[SG4] spinel magnesium gallate (Fd-3m): G_Hill = 77.17 GPa, Hill Young's modulus E_H = 202.0 GPa, C11 = 235.3 GPa, C12 = 146.2 GPa, C44 = 111.5 GPa, Poisson's ratio (Voigt–Reuss–Hill average) = 0.309 [experimental value: C11 = 280.2 GPa (spinel, single crystal, 295 K, resonant ultrasound spectroscopy), C12 = 148 GPa (spinel, single crystal, 295 K, resonant ultrasound spectroscopy), C44 = 129.9 GPa (spinel, single crystal, 295 K, resonant ultrasound spectroscopy)]
[PET-OMat-S (machine-learned potential)] Nb2Ru (P-3m1): G_Hill = 83.18 GPa, Hill Young's modulus E_H = 220.5 GPa, C11 = 314.5 GPa, C12 = 153.1 GPa, C13 = 162.8 GPa, C33 = 309.5 GPa